DFT results

r²SCAN predicts that tetragonal Cu2 Ga1 Y3 (#123) has an average Y Bader charge of 1.51 e, an average Cu Bader charge of -1.50 e and an average Ga Bader charge of -1.52 e.

HSE gives tetragonal Cl7 Hg2 K1 Rb2 (#139) a theoretical band gap of 1.63 eV.

r²SCAN gives tetragonal In12 Sb1 Sn3 (#123) a ρλ figure of merit along the worst transport axis of 14.6 ×10⁻¹⁶ Ω m².

r2SCAN+rVV10 gives monoclinic Rb1 Se4 Sr1 Ta1 (#11) a minimum tantalum–selenium bond distance d_min of 2.38 Å, a minimum strontium–selenium bond distance d_min of 3.16 Å and a minimum rubidium–selenium bond distance d_min of 3.43 Å.

r2SCAN+rVV10 gives rhombohedral Au1 Fr3 Rb2 Sb2 (#166) a Sb NQCC (absolute value) of 174 MHz and a highest Sb NQR frequency of 52.3 MHz.

r2SCAN+rVV10 predicts that triclinic (H3O)Na3(UO2)2(SeO3)4·H2O (#2) has a 24 component of the elastic stiffness tensor in Voigt notation of 1.5 GPa, a 25 component of the elastic stiffness tensor in Voigt notation of -1.3 GPa, a 26 component of the elastic stiffness tensor in Voigt notation of -2.0 GPa, a 34 component of the elastic stiffness tensor in Voigt notation of 5.8 GPa, a 35 component of the elastic stiffness tensor in Voigt notation of 2.7 GPa and a 36 component of the elastic stiffness tensor in Voigt notation of -3.7 GPa.

r2SCAN+SOC predicts that tetragonal H10 Mg3 Na4 (#139) has an energy separation of the spin-split valence bands of 0.00 meV, a k-linear spin-splitting coefficient of the valence band of 0.00 eV Å, an energy separation of the spin-split conduction bands of 0.00 meV and a CB spin-splitting coefficient α of 0.00 eV Å.

r²SCAN gives tetragonal Pt1 Rh1 Ru2 (#99) an imaginary part of the interband dielectric function at 0.5 eV of 185, an imaginary part of the interband dielectric function at 0.75 eV of 108, an imaginary part of the interband dielectric function at 1 eV of 84, an imaginary part of the interband dielectric function at 1.25 eV of 71, an imaginary part of the interband dielectric function at 1.5 eV of 53 and an imaginary part of the interband dielectric function at 2 eV of 36.